First-principles data

Within r²SCAN+rVV10, HgPu<sub>2</sub>Br<sub>6</sub> (C2/m) is found to have a cell volume per atom of 38.8 Å^3/atom. Mg<sub>2</sub>Sn<sub>9</sub>O<sub>13</sub> (C2/m) was studied in r2SCAN, where its elastic stiffness constant C<sub>46</sub> equals -13.0 GPa.